Calculated properties

1. zinc-blende GaP [F-43m], Cd on Ga's site next to a vacancy of P, charge +1, spin 1/2, about Cs symmetry, nucleus: P with 4 Ga at 2.36 Å, 5.79 Å from the atom with the most spin, mean of 2 alike: PBEsol on HSE06 geometries (remark: this charge is never the stable one; the isotropic part lacks core polarization; in a test radical the isotropic part was over 25% off the all-electron value) isotropic ³¹P hyperfine coupling a 15.7 MHz, axial ³¹P hyperfine coupling b (A∥ = a + 2b) 1.35 MHz